Simulation summary

r2SCAN gives Ta2Mo2C3 (C2/m) a mean distance from the Mo site to its 4 nearest neighbours of 2.143 Å.
r2SCAN gives MoZr2CN (C2) a mean distance from the Mo site to its 4 nearest neighbours of 2.170 Å.
r2SCAN predicts that Mo3C2 (C2/m) has a mean distance from the Mo site to its 4 nearest neighbours of 2.139 Å.
r2SCAN predicts that Mo2Ti2C3 (C2/m) has a mean distance from the Mo site to its 4 nearest neighbours of 2.113 Å.